Simulation summary

Formula; Space group; System; Functional; Remark; Result
anatase-phase TiO₂ in which zirconium replaces 2 of the titanium atoms in 8 formula units; -; SG P-1, 1 SQS cell, unstressed; r²SCAN+rVV10; not checked against measurements; "share of O in the valence band edge 0.97; share of Ti in the conduction band edge 0.96"
α-cristobalite SiO₂(101) surface with 4.9 single silanol groups/nm²; -; reaction O-H* + SiH3(NSi2H6) → O-SiH2(NSi2H6)* + H2 (first ligand exchange), cell area 1.63 nm²; r²SCAN+rVV10; -; "highest occupied level of the slab (before the step, relative to vacuum) -8.31 eV; lowest unoccupied level of the slab (before the step, relative to vacuum) -1.59 eV; change in the cell's outward dipole (at the transition state, from the surface before the step) -0.10 e Å"
low-density amorphous structure of InGaZnO₄ at 5.53 grams per cubic centimetre; -; O atom (bonded to 2 In, 1 Ga and 1 Zn at 1.82 to 2.49 Å), quenched, defect-free, sample ID 2; r2SCAN; "such values missed their lab check; a learned potential made the glass"; "quadrupole coupling C_Q of ¹⁷O 2.96 MHz; field-gradient asymmetry η 0.79"
bare MgO(100); -; etch step HBr(g) → Br (on 1 Mg) + H (on 1 O) (HBr splitting its H-Br bond, starting over Mg and O), 1.41 nm² cell; rev-vdW-DF2//r²SCAN+rVV10; not checked against measurements; reaction energy (from the separated reactants to the product) -1.27 eV
single Co adatom on Ru(0001) with Ni in a quarter of its top layer; -; -; RPBE; "not checked against measurements; the added element's arrangement is assumed"; hopping diffusion barrier in the easiest direction 0.427 eV
gaseous LaI2; -; name: lanthanum diiodide; B2GP-PLYP-D3(BJ)//ωB97X-D3(BJ); not checked against measurements; "adiabatic ionization energy 5.88 eV; adiabatic electron affinity 1.49 eV"
gas-phase dissociation Ni(EtCp)⁻ → Ni + EtCp⁻; -; -; ωB97M-V//ωB97X-D3(BJ); "not checked against measurements; a ground state's spin is unsure"; dissociation energy at 0 K 1.73 eV
fluorinated anatase TiO2(001), with 4.7 terminal F per nm²; -; etch step *TiF + *O + HF(g) + H2O(g) → *TiF-F + *O-H + H2O(g) (HF splitting its H-F bond over TiF and O, with H2O as the proton's relay), 1.28 nm² supercell; r²SCAN+rVV10; the saddle covers only a later part of the step; "Bader charge of the reacting Ti atom at the transition state 2.43 e; Bader charge of the reacting F atom at the transition state -0.69 e"
β-trisilicon tetranitride; P6₃/m; Bi substitutional on Si, charge -1, atom: Si with 4 N at 1.62 to 1.78 Å, 2.9 Å from the defect; PBEsol ΔSCF on r²SCAN geometries; "such values missed their lab check; the frozen core may make Si's shifts 10 to 20% too large"; core-level Si 2p binding-energy shift (relative to the perfect crystal) -1.44 eV
a-HfO₂ (6.7 OH/nm²); -; intact adsorbed acetylacetone (enol), θ = 0.84 nm⁻²; r²SCAN on r²SCAN+rVV10 geometries; one small patch, and a learned potential made the glass; shift of the vacuum level by the adsorbate (relative to the adsorbate-free surface) -0.46 eV
SiCl/Rh(211); -; supercell area of 1.07 nm²; RPBE//rev-vdW-DF2; "the surface itself rearranges; a forced packing, past saturation"; mean formation energy per adsorbate (12.2 per nm², against SiH4(g), HCl(g) and H2(g)) -1.37 eV
RhAl(110)/SiO₂(0001) coincidence interface (α-quartz, O-terminated), Al on Rh site; -; most stable site, 1.25 nm² per antisite atom, 10:6 coincidence of surface unit cells, 0° in-plane rotation, strain in SiO₂ of 0.9% and -1.1%; r2SCAN; "an idealized interface, with no sites tried inside the SiO2; the partner has distorted"; "shortest Al-Rh distance from the antisite atom 2.53 Å; shortest Al-Al distance from the antisite atom 2.84 Å; shortest Al-O distance from the antisite atom 3.25 Å; Bader charge of the Al antisite atom 1.81 e; Voronoi volume of the Al antisite atom 16.7 Å³"
α-aluminium oxide; R-3c; Si substitutional on Al complexed with a C substitutional on Al, charge +2, C3 symmetry, local vibrational mode: the highest of 2, 2-fold degenerate; RPBE at r²SCAN's lattice; its lab check passed, but had no case like this; harmonic wavenumber (80-site cell, one k-point) 1370 cm-1
adsorbed H atom on the bare (110) surface of In₀.₅Ga₀.₅As; -; θ = 0.69 nm⁻²; rev-vdW-DF2//r²SCAN+rVV10; "the same calculation in r2SCAN+rVV10 missed its lab check; the alloy is an ordered stand-in"; "adsorption energy (negative if bound) -1.95 eV; adsorption energy (against half a free H2 molecule) 0.48 eV"
Mn(CO)₄⁺ + CO + 2e⁻ channel in electron ionization of gas-phase Mn(CO)₅; -; -; r²SCAN-D4//ωB97X-D3(BJ); "not checked against measurements; a ground state's spin is unsure"; thermochemical threshold energy at 0 K 9.96 eV
Ni2Al3; P-3m1; jump of one host Ni atom into a neighboring Ni vacancy, 4.01 Å jump with fractional vector 1, 1, 0; r²SCAN + a wind-force scattering model; "this method missed its lab check; its sign is often wrong in transition metals; the jump passes through an intermediate minimum"; electron-wind coefficient K, the wind's effective charge times the resistivity (negative if pushed along the electron flow) (current along the jump) -356 μΩ cm
Si(100)-(2×1), with one OH and one H on each dimer, and every OH on the same side of the row; -; reaction O-H* + SiMe3(NMe2) → O-SiMe3* + HNMe2 (SiMe3(NMe2) = (dimethylamino)trimethylsilane), 1.18 nm² cell; HSE06-D3(BJ)//r²SCAN+rVV10; r2SCAN+rVV10 missed its lab check on barriers; "activation barrier (from the adsorbed state) 0.60 eV; transition-state energy (relative to the separated reactants) -0.25 eV"
elementary step SiCl₂F* + * → SiCl₂* + F* on NiSi₂(111) with Si termination; -; -; harmonic transition-state theory on rev-vdW-DF2; this method missed its lab check on barriers; "log10 of the forward rate constant in s⁻¹ (200 °C) 1.5; log10 of the forward rate constant in s⁻¹ (300 °C) 3.5; log10 of the forward rate constant in s⁻¹ (400 °C) 4.8; log10 of the backward rate constant in s⁻¹ (300 °C, per site at unit coverages) 4.6"
Mo self-diffusion along the Σ3 (110) twist grain boundary in bcc Mo; -; -; r2SCAN; this method missed its lab check; "migration barrier of the Mo vacancy (along [1-12]) 1.16 eV; migration barrier of the Mo vacancy (along [1-1-1]) 0.96 eV; migration barrier of the Mo self-interstitial (along [1-12]) 0.23 eV; migration barrier of the Mo self-interstitial (along [1-1-1]) 0.21 eV"
amorphous multicomponent oxide with In, Ga and Zn cations in a mole ratio of 1:1:4; -; "Zn atom (neighbours O at 1.91, 1.98 and 2.01 Å; nearest metal Zn at 2.84 Å; 1.88 Å from the defect) at an O vacancy (charge +1; the missing O was bonded to 1 Ga and 2 Zn; nearest metals Ga at 1.7 Å, Zn at 1.9 Å, Zn at 2.8 Å, Ga at 3.3 Å and Zn at 3.4 Å)"; LAK on r²SCAN geometries; "a learned potential made the glass; this form is never the stable one in HSE06"; "net s spin on the atom (in its PAW sphere) 0.034 electrons; net p spin on the atom (in its PAW sphere) 0.044 electrons; net d spin on the atom (in its PAW sphere) 0.007 electrons"
oxygen-deficient In-doped rutile TiO₂ (4 Ti-site In and 2 O vacancies in 8 f.u.); -; lowest arrangement found, stress-free, space group Imma, the ideal rutile cell's axes a ≤ b, single domain at 0 K and fixed strain; LDA; "the same calculation in r2SCAN+rVV10 missed its lab check; the rutile cell is probably only metastable; undoped rutile TiO2 comes out much too soft"; "lowest principal static permittivity 11.1; middle principal static permittivity 19.3; highest principal static permittivity 24.3"
a single Cu adatom on monolayer MoS2; -; -; PBEsol; the same calculation in r2SCAN+rVV10 missed its lab check on barriers; hopping diffusion barrier in the easiest direction 0.337 eV
slab model of the orthorhombic Pca21 ZrO₂ (111) surface (free-standing, 8 cation layers); -; polar axis ∥ c, double-sided H₂O adsorption at 4 per 46 Å² per face; r²SCAN+rVV10; not checked against measurements; energy of the crystal that it was cut from relative to the bulk monoclinic (P21/c) phase 34.8 meV per cation
wurtzite zinc monoxide; -; H at an interstitial site complexed with a Li substitutional on Zn, charge 0, C3v symmetry, local vibrational mode: the highest of 5, mainly a stretch of O-H; HSE06 at r²SCAN's lattice; -; harmonic wavenumber 3828 cm-1